Computed values

chlorine solute at the Σ3[1-10](112) symmetrical tilt grain boundary in body-centered cubic molybdenum, one solute per 0.73 nm² of boundary area; r2SCAN meta-GGA (remark: this method missed its lab check); E_seg at the most favorable segregation site, relative to a substitutional site in bulk Mo (negative if bound) -0.63 eV
amorphous InZnO_x (In/Zn = 1/2), O atom (bonded to 4 Zn; 3.83 Å from the defect) at interstitial H (charge -1; as a hydroxyl; nearest metals Zn at 2.4 Å, In at 2.4 Å, In at 2.8 Å, Zn at 3.0 Å and In at 3.0 Å); r2SCAN meta-GGA (remark: such values missed their lab check; a learned potential made the glass; it may ionize in a larger cell; metals trap two of the electrons, and in HSE06 such forms are almost never as stable as charge +1); ¹⁷O quadrupolar coupling constant C_Q 3.77 MHz; electric-field-gradient (EFG) asymmetry η 0.57